Calculated properties

CH3NCH adsorbed on Mo(110) was studied in rev-vdW-DF2 (remark: this method missed its lab check), where its E_form (ref. CH4(g), NH3(g), H2(g)) equals 0.50 eV.
Within RPBE//rev-vdW-DF2, CHCHC(ads) on β-Mo2N(001) (Mo/N-term.) (remark: the same calculation in rev-vdW-DF2 missed its lab check) is found to have a formation energy relative to CH4(g) and H2(g) of 4.37 eV.
an interstitial N2 molecule in amorphous In-Ga-Zn oxide (In:Ga:Zn = 1:3:2) (at a site beside a void where it rests at charge 0 as an N2 molecule, with N bonded to Zn at 2.29 Å, and N bonded to no metal, Fermi level at the conduction band minimum, against N2 gas) was studied in r²SCAN (remark: a learned potential made the glass; not checked against measurements; without dispersion; one site in one model), where its formation energy in charge state 0 equals 1.49 eV.
one N atom replacing one O atom in amorphous In-Ga-Zn oxide (In:Ga:Zn atomic ratio 1:2:1) (average over sites, Fermi energy at the conduction band bottom, with respect to ½N2 and ½O2) was studied in HSE06 (remark: a learned potential made the glass; not checked against measurements, and a related check on crystals missed; a single hole may be bound too weakly), where its formation energy in charge state 0 equals 4.60 eV.
a single N-for-O substitution in amorphous-phase InGaZnO4 (n-type limit (EF at the CBM), chemical potentials set by ½N2 and ½O2, original first shell of the O site: Zn at 1.96 Å, In at 2.03 and 2.08 Å) was studied in HISS (remark: a learned potential made the glass; not checked against measurements, and a related check on crystals missed; one site in one model), where its formation energy in charge state +1 equals 6.50 eV and its formation energy in charge state -1 equals 4.04 eV.
F on O's site in amorphous Ga-Zn oxide (Ga:Zn = 1:5) (at an O site originally bonded to Zn at 1.90 Å, Zn at 1.95 Å, Zn at 1.99 Å, Zn at 2.06 Å, Fermi level at the conduction band minimum, against ½F2 and ½O2) was studied in HSE06 (remark: a learned potential made the glass; not checked against measurements; one site in one model), where its formation energy in charge state +1 equals -0.29 eV.
V_N near the Si4O5N2/Si(001) interface (3.0 Å into the amorphous Si4O5N2 from interface 2, site bonded to 3 Si, EF at the VBM of Si, vs. N2 molecules) was studied in HISS (remark: one site in one model; probably a metastable form; not checked against measurements), where its defect formation energy in charge state 0 equals 4.97 eV.
Within r2SCAN+rVV10//rev-vdW-DF2, CHCO adsorbed on Ru(0001) precovered with 11.8 O per nm² (1.02 nm² cell) (remark: the same calculation in rev-vdW-DF2 missed its lab check on clean surfaces; an adsorbed state may be short-lived) is found to have an E_form (ref. CH4(g), H2O(g), H2(g)) of 3.72 eV and a ΔE_ads relative to the clean surface (positive = weaker adsorption) of 1.47 eV.
CH3O adsorbate on Al3Ti(110), Al-terminated was studied in optB88-vdW//rev-vdW-DF2 (remark: the same calculation in rev-vdW-DF2 missed its lab check), where its E_form (ref. CH4(g), H2O(g), H2(g)) equals -0.40 eV.
IrCl(ads) on I-precovered Ir(111) with an I areal density of 5.8 × 10^14 cm⁻² (slab cell with a surface area of 1.03 nm²) was studied in optB88-vdW//rev-vdW-DF2 (remark: the same calculation in rev-vdW-DF2 missed its lab check on clean surfaces), where its ΔEf (vs. Ir(s), HCl(g), H2(g)) equals 0.18 eV and its ΔE_ads relative to the clean surface (positive = weaker adsorption) equals 0.28 eV.
Within RPBE//rev-vdW-DF2, Ti(CH3CH(CH3)O) adsorbed on Al-terminated γ-TiAl(110) (remark: the same calculation in rev-vdW-DF2 missed its lab check) is found to have a formation energy relative to Ti(s), CH4(g), H2O(g) and H2(g) of 1.56 eV.
Within HISS, F-doped amorphous Ga-Zn-O (one F_O, Ga:Zn = 1:2) (n-type limit (EF at the CBM), chemical potentials set by ½F2 and ½O2, original first shell of the O site: Ga at 1.82 Å, Zn at 1.92 and 1.99 Å) (remark: a learned potential made the glass; not checked against measurements; one site in one model) is found to have a formation energy in charge state +1 of -0.24 eV.
Within RPBE//rev-vdW-DF2, adsorbed Ta(NH2)(HF) on ε-TaN(10-11) (N termination) (remark: the same calculation in rev-vdW-DF2 missed its lab check; some starts fell apart, so it may be short-lived) is found to have a formation energy relative to Ta(s), HF(g), NH3(g) and H2(g) of -0.37 eV.
Within r2SCAN+rVV10//rev-vdW-DF2, C adatom on Si-terminated PtSi(011) (b < a < c setting) (remark: the same calculation in rev-vdW-DF2 missed its lab check) is found to have a formation energy relative to CH4(g) and H2(g) of 3.51 eV.
Mo(CO)2 adsorbate on Mo3Si(110), Si-terminated was studied in optB88-vdW//rev-vdW-DF2 (remark: the same calculation in rev-vdW-DF2 missed its lab check), where its formation energy relative to Mo(s), CH4(g), H2O(g) and H2(g) equals 2.90 eV.
CH3C(CH3)NCCH3 adsorbate on CoSi2(111), Si-terminated was studied in rev-vdW-DF2 (remark: this method missed its lab check), where its E_form (ref. CH4(g), NH3(g), H2(g)) equals 4.17 eV.
Within RPBE//rev-vdW-DF2, Rh(CH2CHCH) adsorbed on Si-terminated MnP-type RhSi(011) (axes b < a < c) (remark: the same calculation in rev-vdW-DF2 missed its lab check) is found to have a ΔEf (vs. Rh(s), CH4(g), H2(g)) of 3.88 eV.
Within optB88-vdW//rev-vdW-DF2, SiHI2 adsorbed on Si-terminated tetragonal MoSi2(112) precovered with 16.9 Si per nm² (1.24 nm² cell) (remark: the same calculation in rev-vdW-DF2 missed its lab check on clean surfaces; the surface itself rearranges; the layer rearranges into a lower form than its reference; the layer has a lower arrangement that the search missed) is found to have an E_form (ref. HI(g), SiH4(g), H2(g)) of -2.78 eV.
Within DD-PBE0, one N atom replacing one O atom in amorphous In-Ga-Zn oxide (In:Ga:Zn atomic ratio 2:1:2) (on a fourfold O site with Zn (1.93, 1.93 Å) and In (2.16, 2.22 Å) neighbors in the pristine host, Fermi energy at the conduction band edge, with respect to ½N2 and ½O2) (remark: a learned potential made the glass; not checked against measurements, and a related check on crystals missed; one site in one model) is found to have a formation energy in charge state +1 of 6.27 eV and a formation energy in charge state -1 of 3.63 eV.
interstitial H in amorphous In-Ga-Zn-O with an In:Ga:Zn atomic ratio of 4:1:1 (site average, EF at the conduction-band edge, referenced to ½H2) was studied in HSE06 (relaxed in HSE06) (remark: a learned potential made the glass; not checked against measurements), where its formation energy in charge state +1 equals -0.91 eV and its q = -1 formation energy (hydride-only data for q = -1) equals 1.26 eV.
F-doped amorphous In-Zn-O (one F_O, In:Zn = 5:1) (EF = EC, relative to ½F2 and ½O2, O site with In neighbors at 2.08, 2.17, 2.28 and 2.29 Å in the pristine host) was studied in DD-PBE0 (remark: a learned potential made the glass; not checked against measurements; one site in one model), where its formation energy in charge state +1 equals -1.24 eV and its formation energy in charge state -1 equals -0.36 eV.
nitrogen vacancy near the interface of (0001)-oriented GaN with Al2O3 (1.5 Å into the GaN from interface 1, the Ga face, (0001), of GaN against Al2O3, at a site bonded to 4 Ga, Fermi level at the VBM of GaN, against N2 molecules) was studied in HISS (remark: one site in one model; not checked against measurements), where its defect formation energy in charge state 0 equals 4.52 eV and its defect formation energy in charge state -1 equals 7.76 eV.
Within HSE06 (relaxed in HSE06), one added water molecule (whole or as two hydroxyls) in amorphous In-Zn oxide (In:Zn = 1:5) (at a site beside a void where it rests at charge 0 as two hydroxyls, with O bonded to Zn at 1.97 Å, Zn at 2.07 Å, Zn at 2.10 Å, and O bonded to Zn at 1.94 Å, Zn at 2.01 Å, In at 2.21 Å, Fermi level at the conduction band minimum, against water vapour) (remark: a learned potential made the glass; not checked against measurements, and a related check on crystals missed; without dispersion; one site in one model) is found to have a formation energy in charge state 0 of -1.16 eV.
molecular H2 trapped interstitially in an amorphous In/Ga/Zn oxide, In:Ga:Zn = 3:2:1 (avg. of sites next to voids, EC − EF = 0, ref. H2(g)) was studied in HSE06 (relaxed in HSE06) (remark: a learned potential made the glass; not checked against measurements), where its ΔEf of undissociated H2 in the 0 charge state equals 0.29 eV.
an O vacancy near the a-HfO2/monolayer-WSe2 interface (interface 2, 3.5 Å into a-HfO2, site CN = 4 (Hf), εF at VBM of ML-WSe2, μ set by the O2 molecule) was studied in HSE06+D3(BJ) (remark: one site in one model; not checked against measurements), where its defect formation energy in charge state 0 equals 6.11 eV.
CH3CH(CH2)NC(CH3)NCH(CH3)CH3 adspecies on the Al termination of CuAl2(001) (theta phase) was studied in RPBE//rev-vdW-DF2 (remark: the same calculation in rev-vdW-DF2 missed its lab check), where its E_form (ref. CH4(g), NH3(g), H2(g)) equals 8.00 eV.
Within rev-vdW-DF2, Co(tmeda) adsorbed on Co/Si-terminated CoSi(100) (tmeda: tetramethylethylenediamine) (remark: this method missed its lab check) is found to have a formation energy relative to Co(s), CH4(g), NH3(g) and H2(g) of 4.52 eV.
the aluminum amidinate Al(iPr-amd)(C2H5) on the CoAl (110) surface terminated by aluminum and cobalt (iPr-amd: N,N'-diisopropylacetamidinate) was studied in r2SCAN+rVV10//rev-vdW-DF2 (remark: the same calculation in rev-vdW-DF2 missed its lab check; the slab's lower magnetic state isn't used), where its formation energy relative to Al(s), CH4(g), NH3(g) and H2(g) equals 5.91 eV.
O vacancy near the amorphous HfO2/amorphous InGa3Zn2O8 interface (3-coordinated site (all Hf) in a-HfO2, 3.0 Å away from interface 2, EF at the top of the a-InGa3Zn2O8 valence band, μ set by molecular O2) was studied in HSE06 (remark: one site in one model; not checked against measurements), where its defect formation energy in charge state +1 equals 2.48 eV and its defect formation energy in charge state 0 equals 6.23 eV.
Within r2SCAN+rVV10//rev-vdW-DF2, CH3CH(CH3)O adsorbed on Si-terminated C54-TiSi2(111) (remark: the same calculation in rev-vdW-DF2 missed its lab check) is found to have an E_form (ref. CH4(g), H2O(g), H2(g)) of 1.17 eV.
CH3NHC_ads on tungsten (110) was studied in RPBE//rev-vdW-DF2 (remark: the same calculation in rev-vdW-DF2 missed its lab check), where its E_form (ref. CH4(g), NH3(g), H2(g)) equals 1.96 eV.
one N atom replacing one O atom in amorphous In-Ga-Zn oxide (In:Ga:Zn atomic ratio 5:1:6) (original O coordination: 2 In at 2.03 and 2.09 Å, 2 Zn at 2.05 and 2.44 Å, electron chemical potential at the CBM, referred to half a molecule each of N2 and O2) was studied in r²SCAN (remark: a learned potential made the glass; not checked against measurements, and a related check on crystals missed; one site in one model), where its formation energy in charge state +1 equals 4.91 eV and its formation energy in charge state -1 equals 4.60 eV.